First-principles data

Formula & Case & Theory & Result \\
\hline
gaseous GeH2FCl & name: chlorofluorogermane & ωB97X-D3(BJ) & distance between the central Ge atom and a coordinating H atom 1.524 Å; d(Ge–F) 1.733 Å; d(Ge–Cl) 2.129 Å; bond angle ∠(Cl–Ge–F) 106 °; bond angle ∠(Cl–Ge–H) 109 °; bond angle ∠(F–Ge–H) 107 ° \\
gaseous GeH2(NCMe)⁺ & doublet, cation of: (acetonitrile)dihydridogermanium & ωB97X-D3(BJ) & distance between the central Ge atom and a coordinating H atom 1.529 Å; d(Ge–N) 1.957 Å; H–Ge–H interatomic angle 119 °; bond angle ∠(H–Ge–N) 100 ° \\
gaseous GeH3(NHMe)⁺ & doublet, cation of: (methylamino)germane & ωB97X-D3(BJ) & distance between the central Ge atom and a coordinating H atom 1.520 Å; d(Ge–N) 1.961 Å; smallest hydrogen–germanium–hydrogen angle 115 °; widest angle at germanium between two Ge–H bonds 117 °; smallest H–Ge–N bond angle 101 °; largest H–Ge–N bond angle 102 ° \\
the first intermediate in the aqueous cleavage of the Ge-H bond of Ge(SiH3)(OH)2-H (a cluster model of SiGe) by OH⁻ & 3 further explicit waters, etchant at 1 mol/L, associative path; at this point: adduct & B3LYP-D4/C-PCM & Ge–H_LG distance (LG: leaving group) 1.542 Å \\
gaseous GeHMe2⁻ & singlet, anion of: hydridodimethylgermanium & ωB97X-D3(BJ) & distance between the central Ge atom and a coordinating H atom 1.619 Å; distance between the central Ge atom and a coordinating C atom 2.046 Å; C–Ge–C interatomic angle 96 °; smallest C–Ge–H bond angle 95 °; largest C–Ge–H bond angle 96 ° \\
transition state in the aqueous cleavage of the Ge-H bond of GeH(GeH3)2-H (a cluster model of germanium) by HF with HCl & 3 further explicit waters, etchant at 1 mol/L, its parts already together, direct path with no adduct; at this point: Ge-F forms, Ge-H breaks and 3 H transfers & B3LYP-D4/C-PCM & Ge–H_LG distance (LG: leaving group) 1.779 Å; absolute value of the imaginary frequency 417 cm⁻¹; length of the partially formed Ge-F bond 2.328 Å; forming bond–leaving group bond angle 173 ° \\
the second transition state in the aqueous oxidation of the Ge-H bond of Ge(SiH3)2F-H (a cluster model of SiGe) by HO2⁻ & 3 further explicit waters, etchant at 1 mol/L, multistep oxidation; at this point: Ge-O forms, H-O forms, Ge-H breaks, O-O breaks and H transfer & B3LYP-D4/C-PCM & Ge–H_LG distance (LG: leaving group) 1.662 Å; absolute value of the imaginary frequency 898 cm⁻¹ \\
gaseous GeHMeCl⁻ & singlet, anion of: chlorohydrido(methyl)germanium & ωB97X-D3(BJ) & distance between the central Ge atom and a coordinating H atom 1.611 Å; d(Ge–C) 2.028 Å; d(Ge–Cl) 2.358 Å; bond angle ∠(C–Ge–Cl) 94 °; bond angle ∠(C–Ge–H) 95 °; bond angle ∠(Cl–Ge–H) 94 ° \\